Calculated properties

Formula	Symmetry	System	Theory	Theoretical band gap [eV]	measured
intermetallic TaRh₂(001) surface	Cmcm, #63	3.9 Å thick	LDA	0.00	-
AuAl	Pnma	(100) surface, 12.4 Å film	r2SCAN	0.00	bulk AuAl (monoclinic B31, P21/m): band gap 0 eV (metallic, no gap)
CaO₄Sb₂	C2/m, #12	sheet, 1L nanosheet	HSE06+D3(BJ)	4.12	-
Mg2PtPd3	Cmmm	(010) surface, 6.1 Å film	HSEsol	0.00	-